{"formula": "RuO4", "sg": "C2/c", "xc": "DFT-r2SCAN", "ρ_calc [g/cm³]": 3.50, "decomposition energy ΔE_d (compound minus competing phases) [meV/atom]": 55, "crystal binding energy relative to isolated atoms [eV per atom]": 4.21, "experiment": "density = 3.29 g/cm³ (monoclinic, relative density)"}
{"formula": "Ga2Pd3Sr", "sg": "P6/mmm", "xc": "DFT-r2SCAN", "magnetization M [Bohr magnetons per atom]": 0.0}